Calculated properties

| Crystal | Symmetry | Case | lab value | Theory | Remark | Result |
|---|---|---|---|---|---|---|
| MnPtRhPd₆ | Cm, monoclinic | - | - | HSE06 | not the ground state; doubtful: it includes the strain energy of another functional's geometry | formation energy per atom -0.25 eV/atom |
| Ta2TiPt2Se10 | P1 | neutral Se interstitial, 30-atom cell | - | rVV10 | - | density of states within about 0.4 eV of the Fermi energy 0.355 states/eV per atom |
| TaWN | P4/nmm | (100) surface, 7.7 Å film | - | r2SCAN | - | WF 3.96 eV |
| Sc₂RuCo | P4/mmm, tetragonal | (110) surface plane, film thickness 8.8 Å | - | HSE06 | - | WF 3.96 eV |
| SrV3O8 | C2/m | (100) surface, 12.9 Å film | - | SOGGA | doubtful: it includes the strain energy of another functional's geometry | surface energy 1.08 J m⁻² |
| La₂RuZn₃ | R3̄m, rhombohedral | neutral antisite Zn on the La sublattice, 24-atom host supercell, chemical potentials taken from the elemental phases | - | LDA | doubtful: it includes the strain energy of another functional's geometry | E_f 1.00 eV |
| MnFe₂PtNi₂ | P4mm, tetragonal | (110) surface plane, film thickness 3.7 Å | - | HSE06 | not the ground state; doubtful: the cells may be in different spin or electronic states, so their differences needn't come from the stated change | net spin moment 2.15 μ_B/atom |
| Sc₂N | I4₁/amd, tetragonal | (001) surface plane, film thickness 9.5 Å | - | SCAN+rVV10 | - | density of states within about 0.2 eV of the Fermi energy 0.987 states/eV per atom |
| Cu₂GaAlS₄ | Fmm2, orthorhombic | - | - | revM06 | - | strong-absorption onset (α = 10 μm⁻¹) 4.961 eV; optical reflectance for 589 nm light 15.22 %; index of refraction at 589 nm 2.280; extinction coefficient at 589 nm 0.000; index of refraction at 193 nm 2.954; extinction coefficient at 193 nm 0.596 |
| alpha-cristobalite SiO2 | P41212 | (101) surface, 8.2 Å film | SiO2 (phase not stated): mean surface energy = 0.287 J/m² (surface free energy in vacuo) | PET-MAD-S 1.6+D3(BJ) (machine-learned potential) | - | surface energy 1.27 J m⁻² |
| Fe₃PtNi₃ | I4mm, tetragonal | (100) surface plane, film thickness 3.8 Å | - | PBEsol | - | calculated VBM–CBM gap 0.00 eV |
| Y₅SiSe₅ | C2/m, monoclinic | - | - | HSE12 | - | calculated VBM–CBM gap 0.00 eV |
| Fe₂Co | I4/mmm, tetragonal | Ni substitutional on Co, substituted fraction x = 1/9 | - | r2SCAN+rVV10 | doubtful: it includes the strain energy of another functional's geometry | substitution energy E_sub 0.47 eV |
| ZrCuGa | Pnma | (010) surface, 8.3 Å film | - | PBEsol | - | surface energy 2.01 J m⁻² |
| Zr₃TaPt₂Ge₄ | Cm, monoclinic | - | - | vdW-DF3-opt2 | - | density of states within about 0.4 eV of the Fermi energy 0.502 states/eV per atom |
| CsAlTe₂ | I4/mcm, tetragonal | - | - | vdW-DF3-opt2 | - | electron effective mass m* 0.42 m_0 |
| PtAu2Zn | P4mm | - | - | PET-OMAD-S (machine-learned potential) | - | C44 45.00 GPa; isotropic Poisson ratio (VRH) 0.415 |
| YScN2 | R3m | O substituting for N (site 8 of 8), 1 in 24 | - | HSE06 | doubtful: it includes the strain energy of another functional's geometry | substitution energy E_sub -3.15 eV |
| BiSb₇O₁₄ | P1, triclinic | - | - | PBEsol | - | strong-absorption onset (α = 10 μm⁻¹) 2.920 eV; optical reflectance for 589 nm light 20.68 %; index of refraction at 589 nm 2.668; extinction coefficient at 589 nm 0.000; index of refraction at 193 nm 2.141; extinction coefficient at 193 nm 1.580 |
| IrPTe | Pca2₁, orthorhombic | (010) surface plane, film thickness 12.1 Å | - | SCAN+rVV10 | - | CBM depth below vacuum 4.39 eV |
| PdNiGeSi | Pmn2₁, orthorhombic | (100) surface plane, film thickness 8.3 Å | - | PET-OMat-S (machine-learned potential) | - | surface energy 1.20 J m⁻² |
| Rb₂KNbO₄ | I4̄2m, tetragonal | neutral K vacancy, periodic cell with 40 atoms | - | r2SCAN | - | cell spin magnetic moment 1 Bohr magnetons; largest atomic spin magnetic moment 0.110 Bohr magnetons |
| Hf₂Pt₃S₇Se₃ | Cm, monoclinic | two-dimensional structure, 1L | - | HSE06+D3(BJ) | doubtful | CBM depth below vacuum 4.51 eV |
| MnFeNi₁₄ | P4/mmm, tetragonal | neutral Ni vacancy (site 3 of 5), periodic cell with 32 atoms | - | PBEsol | - | density of states within about 0.4 eV of the Fermi energy 1.312 states/eV per atom; degree of spin polarisation around EF -46.48 %; cell spin magnetic moment 28.67 Bohr magnetons; largest atomic spin magnetic moment 3.093 Bohr magnetons |